{"formula": "AgScRbCsF6", "sg": "R3", "xc": "hybrid DFT (HSE06)", "remark": "doubtful: the cell and its end members may not have kept one structure", "energy of mixing from Rb2ScAgF6 and Cs2ScAgF6 in the R-3 structure [meV/atom]": 2.463}